When ThSi2 [P6/mmm] is calculated with r2SCAN meta-GGA, the bulk modulus is 114 GPa.